First-principles data

## Y2VFeO2Se4 (C2/m)
PBEsol results
density of states within about 0.4 eV of the Fermi level: 0.718 states/eV per atom
spin polarisation near the Fermi level: 1.80 %
shear modulus (Hill average): 60.92 GPa
Young's modulus (Hill average): 153.0 GPa
highest zone-centre vibration of the computed cell: 497.7 cm⁻¹
largest spin moment on one atom: 1.252 μB

## RuAl5 (I4/mcm), on the lattice of CoAl5
r²SCAN+rVV10 results
density of states within about 0.4 eV of the Fermi level: 0.385 states/eV per atom

## VPtSi (Pnma)
PBEsol+SOC results
remark: not the ground state
density of states within about 0.4 eV of the Fermi level: 0.751 states/eV per atom
largest spin moment on one atom: 0.817 μB
largest orbital moment on one atom, in size: 0.023 μB

## InCoCu2Sn8 (I4/mmm)
r²SCAN+rVV10 results
density of states within about 0.4 eV of the Fermi level: 0.505 states/eV per atom

## Mg2PtRhCu4 (I4/mmm)
r²SCAN+SOC results
density of states within about 0.4 eV of the Fermi level: 0.333 states/eV per atom
energy of mixing from MgRhCu2 and MgPtCu2 in the P4/mmm structure: -1.161 meV/atom

## CuFeS2 (C2)
PBEsol results
density of states within about 0.4 eV of the Fermi level: 0.904 states/eV per atom

## WIn2BiO8 (Cmmm)
PBEsol results
density of states within about 0.4 eV of the Fermi level: 0.109 states/eV per atom
shear modulus (Hill average): 67.74 GPa
Young's modulus (Hill average): 178.3 GPa
Poisson's ratio (Hill average): 0.316
longitudinal speed of sound in a polycrystal: 5.616 km/s
transverse speed of sound in a polycrystal: 2.913 km/s

## CrAu5 (Cmmm)
LDA results
density of states within about 0.4 eV of the Fermi level: 0.457 states/eV per atom
largest spin moment on one atom: 3.564 μB

## Hf2ZrCrN2 (Amm2)
HISS results
density of states within about 0.4 eV of the Fermi level: 0.367 states/eV per atom
spin polarisation near the Fermi level: 11.47 %
largest spin moment on one atom: 3.023 μB

## TiW2MoSi8 (Cmmm)
HISS results
density of states within about 0.4 eV of the Fermi level: 0.174 states/eV per atom

## NiSbAs (P21/c), on the lattice of IrSbAs
EV93 results
density of states within about 0.4 eV of the Fermi level: 0.520 states/eV per atom

## Ta2TiNi6Al3 (Immm)
HSE06 results
density of states within about 0.4 eV of the Fermi level: 0.483 states/eV per atom
energy of mixing from TiNi2Al and TaNi2Al in the Fm-3m structure: 3.190 meV/atom